Computed values

low-density a-InGaZnO4 (ρ = 5.24 g/cm³), Zn atom (bonded to 4 O; 3.37 Å from the defect) at an O vacancy holding one H (charge +1; as H on metal; the missing O was bonded to 2 Ga and 1 Zn; nearest metals Ga at 1.7 Å, Ga at 1.8 Å, Zn at 3.4 Å, Ga at 3.9 Å and In at 3.9 Å) by r2SCAN (remark: such values missed their lab check; a learned potential made the glass) → quadrupole coupling C_Q of ⁶⁷Zn 22.5 MHz, field-gradient asymmetry η 0.62
amorphous In-Zn oxide (In:Zn = 1:3), Zn atom (bonded to 5 O at 1.98 to 2.47 Å), defect-free, quenched sample 3 by HSE06 on r²SCAN geometries (remark: such values missed their lab check; a learned potential made the glass) → quadrupole coupling C_Q of ⁶⁷Zn 18.0 MHz
amorphous In-Zn oxide (In:Zn = 1:5), Zn atom (with a share of the trapped electrons; neighbours O at 2.01, 2.05 and 2.21 Å; nearest metal Zn at 2.68 Å; 2.54 Å from the defect) at interstitial H (charge -1; as a hydroxyl; nearest metals In at 2.3 Å, Zn at 2.4 Å, Zn at 2.5 Å, Zn at 2.5 Å and Zn at 2.6 Å) by HSE06 on r²SCAN geometries (remark: such values missed their lab check; a learned potential made the glass; metals trap two of the electrons, and in HSE06 such forms are almost never as stable as charge +1) → quadrupole coupling C_Q of ⁶⁷Zn 21.0 MHz, field-gradient asymmetry η 0.27
amorphous indium gallium zinc oxide with an atomic ratio of In:Ga:Zn = 4:2:3, Zn atom (bonded to 4 O at 1.95 to 2.01 Å), sample 5, generated by quenching, no defect introduced by LAK on r²SCAN geometries (remark: such values missed their lab check; a learned potential made the glass) → quadrupole coupling C_Q of ⁶⁷Zn 29.4 MHz